Calculated properties

Crystal  Symmetry  Case  Functional  Result
hexagonal diterbium trioxide  -  under biaxial strain of +2% in the (0001) plane, other dimensions fixed  PBEsol  degree of spin polarisation around EF -100 %; max. atomic spin moment ms 5.810 Bohr magnetons; average of the two in-plane principal stresses (tension taken as positive) 6.628 GPa
LaCuSb₂O₇Cl  P4/mmm  -  PBEsol  degree of spin polarisation around EF -21.90 %; max. atomic spin moment ms 0.575 Bohr magnetons